Computed values

[DD-r²SCANH] Cd2BeTe3 (space group Cmc21, orthorhombic), with the lattice vectors of BeHg2Te3: calculated E_g (direct) = 2.487 eV, median of the optical transition energies = 5.448 eV